Calculated properties

1. tetragonal Sc-Mg-Pt-In compound Sc5Mg2Pt2In (#127): DFT-r2SCAN real permittivity ε′ at 633 nm 0.32, ε2 at 633 nm 15